PBEsol run on 4H-SiC, +1% biaxial strain in the (0001) plane, other dimensions held finished: E(ε) − E(0) = 3.798 meV atom⁻¹, avg. in-plane stress (+ = tension) = 5.832 GPa
PET-MAD-S 1.6 (machine-learned potential) run on Nb4AsP3 (C2) finished: arithmetic mean of the Voigt and Reuss shear moduli = 97.32 GPa, aggregate Young's modulus Y (VRH) = 244.6 GPa
PBE run on GeSi2O6 (C2), +2% uniaxial strain along [001] finished: conduction-band effective mass = 0.64 mₑ
r2SCAN run on In2AlAsSb2 (Imm2), +3.6% biaxial strain in the (100) plane finished: lattice parameter along the a axis = 4.328 angstrom, cell parameter along the b axis = 13.82 angstrom, unit-cell edge length c = 6.480 angstrom, mass density = 4.927 g/cm3, ⟨d_NN⟩ = 2.676 angstrom, minimum first-shell distance around Al = 2.564 angstrom